Formula; Space group; System; Method; Result
GaV₂P; P6₃/mmc, no. 194; -; PBE; average DOS within approximately ±0.4 eV of the Fermi level 0.632 states/eV per atom
InAgAuCu; P4/mmm, no. 123; 1 + 1 superlattice; r2SCAN; average DOS within approximately ±0.4 eV of the Fermi level 0.261 states/eV per atom
D0a Ni₃Mo; -; -; PBE; average DOS within approximately ±0.4 eV of the Fermi level 0.799 states/eV per atom
FeMnB2; Pmc21; -; r2SCAN; "average DOS within approximately ±0.4 eV of the Fermi level 0.441 states/eV per atom; electron spin polarization in an energy window around E_F -9.06 %; largest single-site spin moment (m_max) 2.376 μ_B"
TiNbN₂; P-3m1, no. 164; -; PBEsol; average DOS within approximately ±0.4 eV of the Fermi level 0.600 states/eV per atom
RuZrPbSnO₆; R3m, no. 160; 1 + 1 superlattice; PBEsol; "average DOS within approximately ±0.4 eV of the Fermi level 0.339 states/eV per atom; electron spin polarization in an energy window around E_F -59.42 %; largest single-site spin moment (m_max) 1.039 μ_B"
EuSrSi₄; I-4m2, no. 119; -; PBEsol; "average DOS within approximately ±0.4 eV of the Fermi level 1.003 states/eV per atom; electron spin polarization in an energy window around E_F 72.29 %; largest single-site spin moment (m_max) 6.471 μ_B"
LaPtSi; I41md; -; r2SCAN+rVV10; average DOS within approximately ±0.4 eV of the Fermi level 0.613 states/eV per atom